Within r2SCAN, Vac_{Fe}[0] in intermetallic FeNi5Rh2 (No. 139) is found to have a change of the net moment by a vacancy of -2.95 μB.